Calculated properties

1. Co2AsTe2, two-dimensional (2D) nanosheet, 2L, θ = 180°, Te atop Co: LDA work function 4.8 eV